AlN4Sc2Y (No. 8) by B3LYP → calculated lowest direct bandgap 2.918 eV
Br2Li4Se2Sr (No. 123), on the lattice of Li4SrSe2I2 by PBE0@PBE → calculated lowest direct bandgap 4.293 eV
wurtzite ZnS (P63mc) by DFT-PBE → calculated lowest direct bandgap 2.083 eV [experiment: band gap = 3.91 eV (2H, 2 K, gap at Gamma)]
HfO8Si2Zr (No. 119), +2% biaxial strain in the (110) plane by HSE06@PBE → calculated lowest direct bandgap 7.298 eV
S2Si (No. 180) by HSE06@PBE → calculated lowest direct bandgap 3.135 eV
AsIMg2 (No. 160) by r²SCAN+D3(BJ) → calculated lowest direct bandgap 1.290 eV
InGaSe2 (R3m) by HSE06@PBE → calculated lowest direct bandgap 0.954 eV
BrHg (No. 139), +1.6% uniaxial strain along [100], other dimensions held by HSE06@PBE → calculated lowest direct bandgap 3.386 eV
O6PbSrTi2 (No. 107), on the lattice of BaSrTi2O6 by DFT-PBEsol → calculated lowest direct bandgap 2.042 eV
Ga7AlP8 (P-4m2), +1.2% biaxial strain in the (001) plane by DFT-PBEsol → calculated lowest direct bandgap 1.275 eV
Al2InN4Y (No. 111), +1.5% biaxial strain in the (110) plane by DFT-PBEsol → calculated lowest direct bandgap 1.640 eV
Zn6S5Se (P3m1), -0.75% biaxial strain in the (0001) plane by HSE06@PBE → calculated lowest direct bandgap 2.721 eV
Br2Hg (No. 137) by DFT (LDA) → calculated lowest direct bandgap 1.015 eV [experiment: Br2Hg (Cmc21): band gap = 3.5 eV]
ordered Na0.5Li0.5C (No. 15) by PBE0@PBE → calculated lowest direct bandgap 5.554 eV
BrMg2P (No. 160) by PBE+D3(BJ) → calculated lowest direct bandgap 0.457 eV
wurtzite SiGe (P63mc) by PBE0 → calculated lowest direct bandgap 1.607 eV
H6Li2O10SSe (No. 1) by DFT-PBEsol → calculated lowest direct bandgap 4.082 eV
GaGeSbSe4, two-dimensional (2D) nanosheet by DFT-PBEsol → calculated lowest direct bandgap 0.370 eV
CsCl-type CsBr (Pm-3m), at 3 GPa by GW (G0W0 from LDA) → calculated lowest direct bandgap 6.875 eV [experiment: CsBr (CsCl type, Pm-3m) at ambient pressure: band gap = 7.3 eV (mostly low-temperature values)]
gamma-CuI, -1% biaxial strain in the (111) plane by RPBE+U → calculated lowest direct bandgap 1.771 eV [experiment: unstrained CuI (F-43m): band gap = 3.1 eV (approximate value)]
RbVCrO6 (Imma) by DFT-PBE → calculated lowest direct bandgap 1.061 eV
Na2O6Pt (No. 148) by HSE06@PBE → calculated lowest direct bandgap 3.144 eV
ordered Ga0.5Al0.5Sb (No. 160) by DFT-PBEsol → calculated lowest direct bandgap 0.292 eV
Al2GaInO6 (No. 8) by HSE06@PBE → calculated lowest direct bandgap 4.324 eV